compound & case & theory & remark & thermochemical onset at 0 K [eV] \\
\hline
the gas-phase dissociative electron attachment e⁻ + GeCl3(OiPr) → GeCl3⁻ + OiPr & - & B2GP-PLYP-D3(BJ)//ωB97X-D3(BJ) & not checked against measurements & 0.02 \\
the gas-phase dissociative ionization e⁻ + GaCl3(AsH3) → GaCl3 + AsH3⁺ + 2 e⁻ & - & r2SCAN-D4//ωB97X-D3(BJ) & not checked against measurements & 10.28 \\
gas-phase ion-pair formation e⁻ + TiCp2 → TiCp⁺ + Cp⁻ + e⁻ & - & ωB97M-V//ωB97X-D3(BJ) & not checked against measurements & 8.50 \\
the gas-phase dissociative electron attachment e⁻ + CF3OCHF2 → CF3OCHF⁻ (rearranged) + F & parent molecule: difluoromethyl trifluoromethyl ether & B2GP-PLYP-D3(BJ)//ωB97X-D3(BJ) & not checked against measurements & 1.88 \\
ion-pair production in the gas phase (e + Nb(NH$_{2}$)$_{3}$ → Nb(NH$_{2}$)$_{2}$⁺ + NH$_{2}$⁻ + e) & - & B2GP-PLYP-D3(BJ)//ωB97X-D3(BJ) & not checked against measurements & 9.56 \\
the gas-phase ion-pair formation e⁻ + Ir(acac) → Ir⁺ + acac⁻ + e⁻ & acac: acetylacetonato & r2SCAN-D4//ωB97X-D3(BJ) & not checked against measurements; includes a large, rough spin-orbit shift; a ground state's spin is unsure & 9.57 \\
dissociative ionization of gaseous WFCl$_{2}$ into WCl$_{2}$ + F⁺ + 2 e⁻ by electron impact & - & PBE0-D3(BJ)//ωB97X-D3(BJ) & not checked against measurements; a ground state's spin is unsure & 23.05 \\
dissociative ionization of gaseous GaHI$_{2}$ into GaHI + I⁺ + 2 e⁻ by electron impact & - & ωB97M-V//ωB97X-D3(BJ) & not checked against measurements & 13.26 \\
gas-phase DEA reaction AsH(OH) + e⁻ → As(OH)⁻ + H & - & r2SCAN-D4//ωB97X-D3(BJ) & not checked against measurements & 2.05 \\
gas-phase ion-pair formation e⁻ + Mo(NtBu)H2 → Mo(NtBu)H⁺ + H⁻ + e⁻ & - & B2GP-PLYP-D3(BJ)//ωB97X-D3(BJ) & not checked against measurements; spin-contaminated & 8.75 \\
gas-phase dissociative electron attachment e⁻ + CoCp(C2H4) → CoCp⁻ + C2H4 & - & r2SCAN-D4//ωB97X-D3(BJ) & not checked against measurements; a structure keeps a stray imaginary mode & 1.22 \\
gas-phase ion-pair formation e⁻ + BCl2(dmae) → BCl(dmae)⁺ + Cl⁻ + e⁻ & dmae: 2-dimethylaminoethoxo & ωB97M-V//ωB97X-D3(BJ) & not checked against measurements & 5.84 \\
gas-phase dissociative ionization e⁻ + TiCpF2 → TiF2⁺ + Cp + 2 e⁻ & - & r2SCAN-D4//ωB97X-D3(BJ) & not checked against measurements & 11.98 \\
gas-phase dissociative ionization e⁻ + c-C3F6O → C3F5O (SMILES FC(F)(F)[C]1OC1(F)F) + F⁺ + 2 e⁻ & parent molecule: hexafluoropropylene oxide & PBE0-D3(BJ)//ωB97X-D3(BJ) & - & 22.35 \\
the gas-phase ion-pair formation e⁻ + GeMe2(OMe) → GeMe(OMe)⁺ + CH3⁻ + e⁻ & - & r2SCAN-D4//ωB97X-D3(BJ) & not checked against measurements & 9.72 \\
the gas-phase dissociative electron attachment e⁻ + Si(CF3)Cl3 → Si(CF3)Cl2 + Cl⁻ & - & CCSD(T)//ωB97X-D3(BJ) & not checked against measurements & 1.23 \\
gas-phase DI process e⁻ + RuH$_{2}$(PF$_{3}$)$_{3}$ → RuH$_{2}$(PF$_{3}$)$_{2}$⁺ + PF$_{3}$ + 2e⁻ accompanied by isomerization of the fragment ion & - & B2GP-PLYP-D3(BJ)//ωB97X-D3(BJ) & not checked against measurements & 10.40 \\
gas-phase dissociative electron attachment e⁻ + GaH(OMe)2 → GaH(OMe)⁻ + OCH3 & - & B2GP-PLYP-D3(BJ)//ωB97X-D3(BJ) & not checked against measurements & 2.50 \\
the gas-phase dissociative electron attachment e⁻ + Ru(EtCp)Me → Ru(EtCp)⁻ + CH3 & - & B2GP-PLYP-D3(BJ)//ωB97X-D3(BJ) & not checked against measurements; a ground state's spin is unsure & 2.52 \\
the gas-phase ion-pair formation e⁻ + (SiMe2OMe)2O → CH3Si(O)(CH3)OSi(CH3)2OCH3⁺ (rearranged) + CH3⁻ + e⁻ & parent molecule: 1,3-dimethoxytetramethyldisiloxane & r2SCAN-D4//ωB97X-D3(BJ) & not checked against measurements & 8.75 \\
gas-phase dissociative electron attachment e⁻ + GeMe2Cl2 → GeMe2Cl + Cl⁻ & - & ωB97M-V//ωB97X-D3(BJ) & not checked against measurements & 0.69 \\
the gas-phase dissociative ionization e⁻ + HfF2(NH3) → HfF2⁺ + NH3 + 2 e⁻ & - & ωB97M-V//ωB97X-D3(BJ) & not checked against measurements; the spin-orbit correction may lower a closed shell slightly too much & 8.63 \\
gas-phase dissociative ionization e⁻ + Rh(CNMe) → Rh⁺ + CNMe + 2 e⁻ & CNMe: methyl isocyanide & ωB97M-V//ωB97X-D3(BJ) & not checked against measurements; unsure, as CCSD(T) disagrees; an atom's spin-orbit lowering may be too small & 9.22 \\
dissociative ionization of gaseous SnH$_{2}$F into SnHF + H⁺ + 2 e⁻ by electron impact & - & ωB97M-V//ωB97X-D3(BJ) & not checked against measurements & 14.98 \\